Simulation summary

Formula	Space group	Method	Calculated smallest valence-to-conduction band separation at the same k-point [eV]	ρ [g/cm³]
rhombohedral BaLa2O4	R3m	HSE06	4.54	5.58